Formula	Case	Method	Remark	Defect-induced initial-state Ge 2p core-level shift for one atom 0.0 Å from the defect center [eV]	Defect-induced initial-state Si 2p core-level shift for one atom 2.4 Å from the defect center [eV]	Defect-induced initial-state Si 2p core-level shift for one atom 2.5 Å from the defect center [eV]	Defect-induced initial-state Ge 2p core-level shift for one atom 2.5 Å from the defect center [eV]	Defect-induced chemical shift of the oxygen 1s binding energy (initial state, one atom, lower-valued of 2 environments at 3.1 Å from the defect centre) [eV]	Defect-induced O 1s core-level binding energy shift (initial-state approximation, single atom at 3.1 Å from the defect centre, higher-valued of 2 groups there) [eV]
SiO2 on relaxed Si0.5Ge0.5(001)	Ge dangling bond (backed by two Si and one Ge) (charge -1; 1.0 Å into the Si0.5Ge0.5 from the interface; nearest its centre are Ge at 0.0 Å, Si at 2.4 Å and Si at 2.5 Å) in a stack	PBEsol on HSE06 geometries	atoms' shifts narrowly missed their lab check; one small model of the interface; the alloy is an ordered stand-in	-0.98	-0.49	-0.49	-0.52	-0.44	-0.34